Calculated properties

We ran r2SCAN on GdO(OH) [P21/m] and found that its effective mass of electrons along the crystallographic b axis is 0.52 mₑ, its effective electron mass at 11° to the a direction is 0.69 mₑ and its m_e* (11° from c*) is 0.80 mₑ.